crystal & space group & theory & remark & excess enthalpy over a mechanical mixture of P4/mmm Hf2TiRu and P4/mmm Hf2TiOs [meV per atom] \\
\hline
tetragonal Hf8Ti4OsRu3 & #139 & r2SCAN & doubtful: the cell and its end members may not have kept one structure & -0.733 \\